MgScHfFe in P4mm, (110) surface, 6.5 Å film | mTASK | WF: 3.38 eV
BaO$_{3}$Ti in No. 38, zirconium replacing titanium (Zr$_{Ti}$), 1-in-8 replacement | DFT-r2SCAN | unit-cell edge length a: 3.995 Å | lattice parameter b: 5.745 Å | lattice parameter c: 5.770 Å | average distance from the dopant site to its 6 nearest neighbors: 2.099 Å | volumetric strain based on volume per atom: 1.682 %
BiSSc$_{2}$ in No. 166, (11-20) surface plane, 7.6 Å slab | HISS (remark: doubtful: it includes the strain energy of another functional's geometry) | γ$_{surf}$: 0.85 J/m²
CrMn$_{3}$MoV in No. 139 | DFT-r2SCAN (remark: doubtful) | E$_{form}$: 0.17 eV atom⁻¹
RhV$_{8}$ in No. 139, hafnium replacing vanadium (Hf$_{V}$) (next to 8 V), 1-in-24 replacement | DFT-HSE06 | electronic density of states near the Fermi level (within about 0.4 eV): 0.788 states/eV per atom
CaPb$_{2}$Te$_{3}$ in No. 71, (0 1 0) surface plane, 6.4 Å slab | r2SCAN+rVV10 | ionization potential (IP): 4.66 eV
cubic copper(I) tetracyanoborate (CuBC4N4) in P-43m, #215, Zn replacing B, 1 in 4 | DFT-r2SCAN | total spin magnetic moment of the cell: 0.999 μB | maximum local spin moment: 0.217 μB
InAl3As3Sb in R3m | DFT-PBEsol (remark: without LO-TO splitting) | top zone-centre optical mode: 370 cm⁻¹
As$_{4}$GaIn$_{4}$N in No. 82, neutral indium-on-arsenic antisite (In$_{As}$), 30-atom host supercell, chemical potentials taken from the elemental phases | DFT (LDA) (remark: doubtful: it includes the strain energy of another functional's geometry) | formation enthalpy: 1.99 eV
Se$_{4}$Ti$_{5}$ in No. 87, (0 0 1) surface plane, 5.1 Å slab | r2SCAN+SOC | WF: 3.66 eV
Zr3Ni in Cmcm | DFT (LDA) | electronic density of states near the Fermi level (within about 0.2 eV): 1.137 states/eV per atom
GaSn$_{2}$Ti$_{6}$ in No. 157, neutral tin-on-titanium antisite (Sn$_{Ti}$) (11-fold site), 27-atom host supercell, chemical potentials taken from the elemental phases | MACE-MPA-0 (machine-learned potential) | formation enthalpy: 0.99 eV
NiSc in No. 221, (1 1 0) surface plane, 4.4 Å slab | DFT-HSE06 | electronic density of states near the Fermi level (within about 0.2 eV): 0.546 states/eV per atom
Ca2BiAs in P4/mmm, neutral Bi vacancy, 32-atom cell, from the pure elements | PET-MAD-S 1.6 (machine-learned potential) | formation enthalpy: 1.13 eV
Ba2TaAs3 in Cmcm, (100) surface, 19.2 Å film | SG4 | WF: 2.05 eV
4H-GaSe, bismuth replacing selenium (Bi$_{Se}$) (site 3 of 4), 1-in-24 replacement | HSE06+D3(BJ) | calculated E$_{LUMO}$ − E$_{HOMO}$: 0.000 eV